[GFN1-xTB (tight binding)] GeSi4C4Sn (Imm2, orthorhombic): density of states within about 0.2 eV of the Fermi energy = 0.184 states/eV per atom, GH = 93.51 GPa, Young's modulus (Voigt–Reuss–Hill average) = 236.3 GPa